Simulation summary

## Ti3Ir2Ga3 (P-62m)
PBEsol results
energy of formation: -0.67 eV per atom